Calculated properties

Ta<sub>2</sub>C<sub>3</sub> in R-3m, No. 166, face: (0 0 1), rich: C / r2SCAN / E<sub>surf</sub> of the energetically preferred (001) termination in the C-rich limit 1.64 J/m2 / Φ of the (001) surface (lowest-energy termination, C-rich limit) 5.64 eV
Al<sub>3</sub>SbBr<sub>6</sub> in P2<sub>1</sub>, No. 4 / r2SCAN / total magnetic moment per atom 0.00 μB per atom
Ca<sub>20</sub>Si<sub>8</sub>O<sub>42</sub>C<sub>3</sub> in P1, No. 1 / HSE06 / computed bandgap energy 4.99 eV
Ca7Cu8NiO16 in Pmm2 / r2SCAN+U / bulk modulus B<sub>0</sub> 127 GPa
IrLaSi in P2<sub>1</sub>3, No. 198 / r2SCAN / total magnetic moment per atom 0.00 μB per atom
AuNa<sub>5</sub>O<sub>3</sub> in Ibam, No. 72 / HSE06 / computed bandgap energy 3.33 eV
Zn<sub>10</sub>HfCa<sub>3</sub> in Immm, No. 71 / r2SCAN / theoretical density 5.99 g/cc / energy above the convex hull of competing phases 73 meV per atom / cohesive energy of the solid 2.17 eV per atom / total DOS at the Fermi energy 0.38 per eV per atom
Ba4Y3F17 in R-3, (12-32) surface / r2SCAN / surface energy γ 0.56 J/m2
(0001) Pd<sub>4</sub>NiBi<sub>2</sub>Te<sub>4</sub> surface in P3m1, No. 156, without spin polarization / r2SCAN / surface energy γ 0.17 J/m2
(211) Be<sub>2</sub>Mo surface in Fd-3m, No. 227 / PBEsol / surface energy γ 3.41 J/m2
ZrTaN3 in P63cm / r2SCAN / average volume per atom 12.4 A^3/atom
Al<sub>3</sub>Si<sub>7</sub>C<sub>8</sub>N<sub>2</sub> in P-4m2, No. 115 / r2SCAN / total magnetic moment per atom 0.00 μB per atom
TlLiNaRbF<sub>6</sub> in P2<sub>1</sub>/c, No. 14 / r2SCAN / electron polaron level below the CBM 3.23 eV / self-trapping energy of the electron polaron 1.36 eV / self-trapping energy of a metal- or metalloid-centered electron polaron 1.36 eV
SnPb<sub>2</sub>Ca<sub>3</sub>Te<sub>6</sub> in C2/m, No. 12 / HSE06 / computed direct band gap 1.81 eV / computed SOC-corrected band gap 1.14 eV
Al<sub>4</sub>NiFe<sub>3</sub> in P4/mmm, No. 123, double counting: fixed, kelvin: 600 / r2SCAN+DMFT at 600 K with a fixed double counting, paramagnetic / DMFT gap in the paramagnetic phase 0.0 eV / largest PM-state long-lived site magnetic moment along one axis calculated with DMFT 0.95 μB
(11-22) hexagonal TiB<sub>2</sub> surface / PBEsol / surface energy γ 3.71 J/m2
(311) PdZn<sub>6</sub>O<sub>8</sub> surface in Fm-3m, No. 225 / r2SCAN (remark: may be polar) / surface energy γ 1.37 J/m2
La2TiVO6 in P21/c, neutral O vacancy / r2SCAN / total magnetic moment difference (cell with one vacancy minus perfect cell) 0.21 μB
AlNi<sub>2</sub>RbO<sub>6</sub> in R-3, No. 148 / r2SCAN+U / computed bandgap energy 2.18 eV
Ca11LaCd10As9Se9 in Cm, (10-1) surface / r2SCAN+rVV10 (remark: perhaps lowered by a distortion) / surface energy γ 0.80 J/m2
AlBa<sub>3</sub>LiSb<sub>2</sub>Se<sub>2</sub> in P2/m, No. 10 / r2SCAN / average volume per atom 33.1 A^3/atom
Hf4Cd3PbN2 in P-3m1 / LDA / theoretical density 12.55 g/cc / energy above the convex hull of competing phases 6 meV per atom / total DOS at the Fermi energy 0.34 per eV per atom
MnIr2 in Cm / r2SCAN / maximum local moment m<sub>max</sub> 3.69 μB / saturation magnetic polarisation J<sub>s</sub> 0.00 T / abs(P(E<sub>F</sub>)) 0.00 % / energy gain of the FM state over the most stable alternative spin configuration -329 meV per magnetic atom
NbMn<sub>2</sub>YO<sub>6</sub> in R3, No. 146 / r2SCAN / maximum local moment m<sub>max</sub> 4.11 μB / saturation magnetic polarisation J<sub>s</sub> 0.00 T / energy gain of the FM state over the most stable alternative spin configuration -51 meV per magnetic atom
V<sub>2</sub>Zn<sub>4</sub>O<sub>9</sub> in P2<sub>1</sub>, No. 4 / r2SCAN / electron polaron level below the CBM 1.59 eV / self-trapping energy of the electron polaron 0.64 eV
Fe3GaB in R-3m / r2SCAN / average volume per atom 11.9 A^3/atom
Fe15Pd44B in P4/m / r2SCAN / maximum local moment m<sub>max</sub> 3.57 μB / saturation magnetic polarisation J<sub>s</sub> 0.89 T / abs(P(E<sub>F</sub>)) 40 % / energy gain of the FM state over the most stable alternative spin configuration 20 meV per magnetic atom
(110) HfCs<sub>2</sub>I<sub>4</sub>Br<sub>2</sub> surface in Imm2, No. 44 / band alignment in G0W0 (on r2SCAN's bands) (remark: about 0.4 eV more on a face of like energy) / depth of the G₀W₀ valence band maximum below the water oxidation level at pH 7 1.74 eV
W<sub>5</sub>Li<sub>2</sub>S<sub>12</sub> in P2, No. 3 / HSE06 / computed direct band gap 2.02 eV
SnCs<sub>4</sub>Se<sub>4</sub> in P-43n, No. 218 / the study of doping limits (r2SCAN+rVV10, against HSE06's band edges) / upper limit of the Fermi level under n-type doping, measured down from the CBM 0.01 eV
Hf2Ti9AsO24 in P2 / r2SCAN / total magnetic moment per atom 0.00 μB per atom
Zn<sub>3</sub>Cu<sub>3</sub>Mg in I-43m, No. 217 / r2SCAN / theoretical density 6.99 g/cc / cohesive energy of the solid 2.58 eV per atom / total DOS at the Fermi energy 0.241 per eV per atom